Computed values

DFT (PBEsol) gives RaP₂O₆ [No. 162] a volume of 12.1 Å³/atom.
HSE06 hybrid DFT gives BaTiAs₂O₈ [No. 147] a computed band gap of 4.46 eV.
HSE06 hybrid DFT gives MnCo₅Sb [No. 123] a magnetic moment of 1.78 μB/atom.
rev-vdW-DF2 predicts that ordered ReSe₁.₅Te₀.₅ [No. 156] has a formation energy of 0.00 eV/atom.